Hf4PdPt3Ge4 (P-43m), on the lattice of Ti4PdPt3Ge4
functional: AM05
computed E<sub>g</sub> (direct): 1.053 eV

AlB<sub>2</sub>N<sub>3</sub> (Cm)
functional: HSE06
computed E<sub>g</sub> (direct): 4.644 eV